Task: estimate the MACE-MPA-0 (machine-learned potential) result for In$_2$O$_8$TaV in Amm2 (uniaxially strained by +1.2% along [010]).
Answer: E(ε) − E(0) 0.811 meV per atom and axial stress under uniaxial loading (tensile positive) 1.482 GPa

Task: estimate the BLYP result for N$_2$RuZr in R$\bar{3}$m (shear strain of +1.2% between the [0001] and [1$\bar{1}$00] directions).
Answer: E(ε) − E(0) 0.844 meV per atom and shear stress 1.986 GPa

Task: estimate the PBE+D3(BJ) result for CsI in Fm-3m (-1.5% biaxial strain in the (001) plane).
Answer: E(ε) − E(0) 2.439 meV per atom and mean in-plane stress (negative in compression) -0.476 GPa

Task: estimate the SevenNet-l3i5 (machine-learned potential) result for ordered Hf$_{0.5}$Zr$_{0.5}$O$_2$ in Pc (+0.5% biaxial strain parallel to (010)).
Answer: E(ε) − E(0) 0.458 meV per atom and mean in-plane stress (negative in compression) 1.236 GPa

Task: estimate the rigid-ion Morse (force field) result for ordered Sn$_{0.5}$Si$_{0.5}$O$_2$ in Cmmm (+2.4% biaxial strain parallel to (010)).
Answer: E(ε) − E(0) 23.45 meV per atom and mean in-plane stress (negative in compression) 14.74 GPa

Task: estimate the PET-OMat-S (machine-learned potential) result for TaNbCN in P3m1 (+2.4% uniaxial strain along [0001], other dimensions held).
Answer: E(ε) − E(0) 13.63 meV per atom and axial stress under uniaxial loading (tensile positive) 15.43 GPa

Q: What does SevenNet-0 (machine-learned potential) give for alpha-N$_4$Si$_3$ in P31c (uniaxially strained by -2% along [1$\bar{1}$00])?
A: The E(ε) − E(0) is 4.297 meV per atom and the axial stress under uniaxial loading (tensile positive) is -6.364 GPa.

Task: estimate the PET-OMat-S+D3(BJ) (machine-learned potential) result for AlN$_5$Sc$_3$Y in Cm (+0.5% biaxial strain parallel to (010)).
Answer: E(ε) − E(0) 0.626 meV per atom and mean in-plane stress (negative in compression) 1.735 GPa

Q: What does GFN1-xTB (tight binding) give for Bi$_4$GeTe$_7$ in P$\bar{3}$m1 (uniaxial strain ∥ [11$\bar{2}$0]: +3.6%, transverse dimensions constant)?
A: The E(ε) − E(0) is 8.664 meV per atom and the axial stress under uniaxial loading (tensile positive) is 2.496 GPa.

Task: estimate the PET-MAD-S 1.6 (machine-learned potential) result for tetragonal PbTiO3 in P4mm (+2.4% biaxial strain in the (001) plane, other dimensions held).
Answer: E(ε) − E(0) 13.40 meV per atom and mean in-plane stress (negative in compression) 6.454 GPa

Task: estimate the rigid-ion Morse (force field) result for ordered Sn$_{0.25}$Ge$_{0.5}$Si$_{0.25}$O$_2$ in Pmmm (uniaxially strained by -1% along [010]).
Answer: E(ε) − E(0) 1.207 meV per atom and axial stress under uniaxial loading (tensile positive) -4.004 GPa

Q: What does PBE+D3(BJ) give for ordered SnS$_{1.5}$Se$_{0.5}$ in P3m1 (-1.5% biaxial strain parallel to (11$\bar{2}$0))?
A: The E(ε) − E(0) is 2.689 meV per atom and the mean in-plane stress (negative in compression) is -1.229 GPa.

Q: What does r²SCAN+rVV10 give for ordered WS$_{0.75}$Se$_{0.5}$Te$_{0.75}$ in Pm (+3% biaxial strain parallel to (001))?
A: The E(ε) − E(0) is 25.90 meV per atom and the mean in-plane stress (negative in compression) is 5.734 GPa.

Task: estimate the PBE result for Mg2AuAg in Fm-3m (+3% biaxial strain in the (111) plane, other dimensions held) (remark: doubtful).
Answer: E(ε) − E(0) 16.30 meV per atom

Q: What does MACE-MPA-0 (machine-learned potential) give for Co$_4$CuRu in C2/m (uniaxially strained by +1.2% along [100])?
A: The E(ε) − E(0) is 1.461 meV per atom and the axial stress under uniaxial loading (tensile positive) is 3.310 GPa.

Q: What does PBE give for C$_2$PbSi in P3m1 (-3% biaxial strain parallel to (0001))?
A: The E(ε) − E(0) is 28.66 meV per atom and the mean in-plane stress (negative in compression) is -11.21 GPa.